DFT results

ωB97M-V without VV10//ωB97X-D3(BJ) gives gaseous Ti(CF3)4 (name: tetrakis(trifluoromethyl)titanium) an electric dipole moment of 0.08 D.

rev-vdW-DF2 gives gaseous Hf2(C6H15NSi)2(NMe2)4 (C6H15NSi has SMILES CC[Si]([N-2])(CC)CC) (from the crystal structure (P21/c, Z = 2, primitive cell), Ti-analogue packing assumed (hypothetical)) an electric dipole moment of 0.00 D, a harmonic wavenumber of the lowest-frequency vibrational mode of 12 1/cm, an average length of the Hf–N bonds of 2.048 Å and a mean d(Hf···Hf), bridged of 3.041 Å.

ωB97X-D3(BJ) predicts that gaseous NiH(Me-amd) (Me-amd: N,N'-dimethylacetamidinate) has an electric dipole moment of 3.33 D.

ωB97X-D3(BJ) predicts that gaseous Ti(OH)Br3 has an electric dipole moment of 2.53 D.

ωB97X-D3(BJ) gives gaseous Ir(EtCp)(CO)2 an electric dipole moment of 3.84 D.

ωB97X-D3(BJ) gives gaseous MoO(CH2SiH2CH2SiH2F)F3 an electric dipole moment of 3.57 D.

ωB97M-V without VV10//ωB97X-D3(BJ) predicts that gaseous NbCl5(PMe3) (name: pentachloro(trimethylphosphine)niobium) has an electric dipole moment of 5.76 D.

ωB97X-D3(BJ) gives gaseous Nb((CH3)3CNH)((CH3)3CN)(N(CH3)2)2 an electric dipole moment of 0.91 D.

rev-vdW-DF2 predicts that gaseous Cr(C8H11)2 (C8H11 has SMILES CC1(C)C=C[CH-]C=C1) (from the crystal with space group P212121, 4 formula units per primitive cell) has an electric dipole moment of 0.72 D and an average length of the Cr–C bonds of 2.161 Å.

ωB97M-V without VV10//ωB97X-D3(BJ) predicts that gaseous AsH2(NiPr2) (name: (diisopropylamino)arsine) has an electric dipole moment of 0.95 D.

ωB97M-V without VV10//ωB97X-D3(BJ) predicts that gaseous YH(tBu)2 (name: bis(tert-butyl)hydridoyttrium) has an electric dipole moment of 2.56 D.

ωB97X-D3(BJ) gives gaseous WOBrCl3 an electric dipole moment of 0.49 D.